First-principles data

SnCu<sub>2</sub>GeP<sub>4</sub> [I-4] was studied in WC, where its density of states within about 0.2 eV of the Fermi energy equals 0.489 states/eV per atom.
Within r²SCAN+SOC, Sn<sub>2</sub>Ag<sub>2</sub>CaBa [Imm2] (-2.25% biaxial strain in the (100) plane) is found to have a density of states within about 0.2 eV of the Fermi energy of 0.268 states/eV per atom, a ΔE vs. the undeformed cell of 7.057 meV per atom and a mean biaxial stress (tension positive) of -1.884 GPa.
Pt<sub>2</sub>ScLa [Amm2] was studied in hybrid DFT (HSE06), where its density of states within about 0.2 eV of the Fermi energy equals 0.496 states/eV per atom, its mean Fermi velocity ⟨v<sub>F</sub>⟩ equals 4.736 10⁵ m/s, its shear modulus (VRH average) equals 32.35 GPa, its E<sub>Hill</sub> equals 87.76 GPa, its Hill-averaged Poisson ratio equals 0.356 and its longitudinal wave velocity of the polycrystalline aggregate equals 3.656 km s⁻¹.
Sc2ZrPdCu2Al3 [Amm2] was studied in DFT (PBEsol), where its density of states within about 0.2 eV of the Fermi energy equals 0.629 states/eV per atom.
Within HSEsol+SOC, IrNiCu4 [P4/mmm] is found to have a density of states within about 0.2 eV of the Fermi energy of 0.422 states/eV per atom.
SrPtAs [I41md] was studied in SCAN, where its density of states within about 0.2 eV of the Fermi energy equals 0.388 states/eV per atom and its energy per atom referenced to the P63/mmc structure equals 6.39 meV per atom.
CuRuIrTi [Pmmm] was studied in SOGGA11, where its density of states within about 0.2 eV of the Fermi energy equals 1.086 states/eV per atom and its mean Fermi velocity ⟨v<sub>F</sub>⟩ equals 2.940 10⁵ m/s.
Within r²SCAN-L, MoSiC2 [R3m] is found to have a density of states within about 0.2 eV of the Fermi energy of 0.385 states/eV per atom and a mean Fermi velocity ⟨v<sub>F</sub>⟩ of 3.014 10⁵ m/s.
CdTi<sub>2</sub> [I4/mmm] was studied in HISS, where its density of states within about 0.2 eV of the Fermi energy equals 0.284 states/eV per atom and its mean Fermi velocity ⟨v<sub>F</sub>⟩ equals 3.634 10⁵ m/s.
Within DFT (r2SCAN), Al<sub>3</sub>RhMg<sub>3</sub>Si<sub>2</sub> [P-62m] is found to have a density of states within about 0.2 eV of the Fermi energy of 0.365 states/eV per atom.
GaInPdRu [Pmmm] was studied in BEEF-vdW, where its density of states within about 0.2 eV of the Fermi energy equals 0.422 states/eV per atom, its mean Fermi velocity ⟨v<sub>F</sub>⟩ equals 5.191 10⁵ m/s, its direction-averaged Drude plasma frequency equals 4.730 eV and its directionally averaged resistivity–mean free path product equals 13.93 10⁻¹⁶ Ω m².
GaAl<sub>2</sub>SrGe [Imm2] was studied in optB86b-vdW, where its density of states within about 0.2 eV of the Fermi energy equals 0.339 states/eV per atom.
Within DFT (LDA), TaVTiC<sub>3</sub> [Imm2] is found to have a density of states within about 0.2 eV of the Fermi energy of 0.389 states/eV per atom.
MgPtCuIn [F-43m] was studied in DFT (PBEsol), where its density of states within about 0.2 eV of the Fermi energy equals 0.293 states/eV per atom, its mean Fermi velocity ⟨v<sub>F</sub>⟩ equals 11.31 10⁵ m/s, its shear modulus (VRH average) equals 30.08 GPa, its E<sub>Hill</sub> equals 83.47 GPa, its elastic stiffness c11 equals 132.3 GPa and its elastic stiffness c12 equals 119.3 GPa.
Within WC, LaCu2GaGe [I4mm] is found to have a density of states within about 0.2 eV of the Fermi energy of 0.383 states/eV per atom.
CdAu<sub>2</sub>GeTe<sub>4</sub> [I-42m] (on the lattice of Au2CdSiTe4) was studied in DFT (PBEsol), where its density of states within about 0.2 eV of the Fermi energy equals 0.132 states/eV per atom.